At the r2SCAN level, the Cd-Cd pair (Cd_Ga–Cd_Ga) in zinc-blende gallium phosphide in F-43m (in its lowest form at each charge) (remark: the pair may not be bound; not checked against measurements) shows a lowest principal value of the force dipole tensor at defect charge q = -2, Fermi level at the top of the valence band (positive when it dilates the crystal) of 9.3 eV, an intermediate principal value of the elastic dipole tensor (positive = expansive) for charge state -2, Fermi level at the VBM of 10.1 eV and a maximum principal elastic dipole, charge -2, E_F − E_VBM = 0 (positive for expansion) of 10.7 eV.
According to ωB97X-D3(BJ), an intermediate of the gas-phase reaction MoH2Cp2 + Si(CH3)(OSiH3)3 → MoH2(CH3)Cp + Si(OSiH3)3(cyclo[CHCHCHCHCH]) (singlet, whose only reacting bonds are the old Mo-C and the new Mo-C; second reactant: a molecular model of a methyl; surface modeled: a low-k organosilicate) has a Mo–C distance (bond broken in the reaction) of 2.31 Å, a Mo-C MBO (bond broken on reaction) of 2.32, a Si–C distance (bond broken in the reaction) of 2.67 Å, a Si-C MBO (bond broken on reaction) of 0.08, a r(Mo–C) for the bond made in the reaction of 2.23 Å and a Mayer bond order of the Mo–C bond formed in the reaction of 1.01.
According to PBE0-D3(BJ) on r²SCAN+rVV10 geometries, the reaction Si-O + HF → Si-F + H-O of one molecule with one Si-O bond in amorphous Y2Si2O7 (at one 1.64 Å bond picked as typical, with the attacked Si bonded to 4 O, and the leaving O to 2 Si at an angle of 134° to the bond) (remark: the same calculation in r2SCAN+rVV10 missed its lab check on reaction energies; a learned potential made the glass; the search is unsure in glasses with a metal) has an energy of reaction from the separated gas molecule and glass, negative when energetically favored of 0.64 eV.
At the rev-vdW-DF2 level, the bond-breaking step that turns adsorbed CH2CC into adsorbed CHCC plus hydrogen adatom on Hf/N-terminated HfN(100) (remark: not checked against measurements) shows an energy change of the surface reaction, each species adsorbed on its own of 0.40 eV.